Calculated properties

When HfMgO6Y2 in R-3, No. 148 is calculated with r2SCAN0, the calculated bandgap energy is 7.34 eV. When C6H11NO5 in P1, No. 1 (at a pressure of 2 GPa) is calculated with HSE06+D3, the calculated bandgap energy is 6.49 eV.